DFT results

amorphous InGaZnO4 of low density (5.24 g/cm³), O atom (bonded to 1 Ga and 2 Zn at 1.84 to 1.90 Å), defect-free, quenched sample 5 by HSE06 on r2SCAN geometries (remark: such values missed their lab check; a learned potential made the glass) → ¹⁷O QCC (C_Q) 4.92 MHz